r2SCAN+rVV10 predicts that monoclinic HgAlICl$_4$ (No. 12) has a nearest neighbours (Al–Cl) of 2.10 Å and a nearest neighbours (Hg–I) of 2.68 Å.
r2SCAN+rVV10 predicts that monoclinic Sr$_3$Er$_2$UAs$_6$ (No. 12) has a nearest neighbours (U–As) of 2.78 Å, a nearest neighbours (Er–As) of 2.89 Å and a nearest neighbours (Sr–As) of 3.10 Å.
r2SCAN gives CrPd15Sb4 (P4/mmm) a nearest neighbours (Pd–Sb) of 2.74 Å, a nearest neighbours (Cr–Pd) of 2.78 Å and a nearest neighbours (Pd–Pd) of 2.78 Å.
r2SCAN+rVV10 gives orthorhombic Bi$_2$SnSe$_4$ (No. 63) a nearest neighbours (Sn–Se) of 2.79 Å and a nearest neighbours (Bi–Se) of 2.88 Å.
r2SCAN gives monoclinic LiPu$_2$Nb$_3$N$_6$ (No. 12) a nearest neighbours (Nb–N) of 2.01 Å, a nearest neighbours (Pu–N) of 2.30 Å and a nearest neighbours (Li–N) of 2.32 Å.
r2SCAN+rVV10 predicts that orthorhombic BaBeCl$_4$ (No. 52) has a nearest neighbours (Be–Cl) of 2.02 Å and a nearest neighbours (Ba–Cl) of 3.14 Å.
r2SCAN gives monoclinic Hf$_2$Ta$_4$Ga$_3$C$_3$ (No. 15) a nearest neighbours (Ta–C) of 2.16 Å, a nearest neighbours (Hf–C) of 2.27 Å and a nearest neighbours (Ta–Ga) of 2.81 Å.
r2SCAN gives tetragonal VAgGa (No. 129) a nearest neighbours (V–V) of 2.53 Å, a nearest neighbours (V–Ga) of 2.66 Å and a nearest neighbours (Ag–Ga) of 2.75 Å.
r2SCAN predicts that monoclinic Ni$_3$Ru$_2$Ir$_4$ (No. 12) has a nearest neighbours (Ir–Ir) of 2.55 Å, a nearest neighbours (Ni–Ir) of 2.58 Å and a nearest neighbours (Ni–Ru) of 2.59 Å.
r2SCAN+rVV10 predicts that monoclinic C$_{13}$H$_{23}$BN$_2$ (No. 4) has a nearest neighbours (C–H) of 1.08 Å, a nearest neighbours (H–B) of 1.24 Å and a nearest neighbours (C–N) of 1.36 Å.
r2SCAN+rVV10 predicts that triclinic C$_{32}$H$_{26}$N$_2$O$_2$S$_4$ (No. 2) has a nearest neighbours (C–H) of 1.08 Å, a nearest neighbours (C–O) of 1.22 Å, a nearest neighbours (C–C) of 1.36 Å, a nearest neighbours (C–N) of 1.37 Å and a nearest neighbours (C–S) of 1.64 Å.
r2SCAN predicts that orthorhombic YScSe$_3$ (No. 63) has a nearest neighbours (Sc–Se) of 2.65 Å and a nearest neighbours (Y–Se) of 2.83 Å.